DFT results

Within PET-OMat-S (machine-learned potential), a (1 1 0) slab of AlMo2Ti (space group F-43m) (6.6-Å-thick slab) is found to have a surface energy of 2.06 J/m². A (1 0 0) slab of ZnMgSe2 (space group Pmn2_1) (6.1-Å-thick slab) was studied in r2SCAN meta-GGA, where its surface energy equals 0.50 J/m². Within GGA-PBEsol, Pt5TiMg4 (space group P4/mmm) is found to have a lowest optical phonon at the zone centre (negative if imaginary) of 44.50 cm⁻¹. Within r2SCAN meta-GGA, a (0 1 0) slab of C54 TiGe2 (space group Fddd) (4.3-Å-thick slab) is found to have a work function of 4.71 eV. Within GGA-PBEsol, La4HfTi2O12 (space group R-3) is found to have an electron effective mass of 1.69 electron masses. A Sb substitutional on P (Sb_{P}) (next to 2 Hf and 4 Zr) in Zr3HfP4 (space group Pm-3m) (substitution level 1/16) was studied in r2SCAN meta-GGA, where its density of states within about 0.4 eV of the Fermi level equals 0.438 states/eV per atom. Within revTPSS, a neutral Al vacancy defect (Vac_{Al}) (site 4 of 5) in Al5InAs5Sb (space group Cm) (cell size N_atoms = 36) (remark: doubtful) is found to have a net spin moment of the cell of 0.250 μB and a largest spin moment on one atom of 0.047 μB. Within PET-OMat-S (machine-learned potential), an Y substitutional on Sc (Y_{Sc}) (site 1 of 3) in Rh4ZrSc5 (space group P4/mmm) (substitution level 1/20) is found to have a substitution energy of 0.54 eV.